- MgIn6Sn2 (P-3m1), (11-20) surface, 7.8 Å film: optB88-vdW (remark: doubtful) density of states within about 0.2 eV of the Fermi energy 0.401 states/eV per atom
- CoCl3 (cobalt trichloride), neutral missing Cl atom (v_Cl) in a sheet, 32-atom cell: GGA-PBEsol (remark: doubtful) ionization energy 6.05 eV
- SrMgGe3 (Cmcm), (001) surface, 4.0 Å film: HSEsol (remark: doubtful: it includes the strain energy of another functional's geometry) surface energy 0.78 J/m²
- WGe2 (tungsten digermanide) (I4/mmm), Ge-site Ag (Ag_Ge), 1 in 18: r²SCAN a-axis length 3.323 angstrom, c lattice constant 8.261 angstrom, doped-site bond distance d_avg, averaged over the 10 nearest neighbours 2.757 angstrom, volume change per atom 0.929 %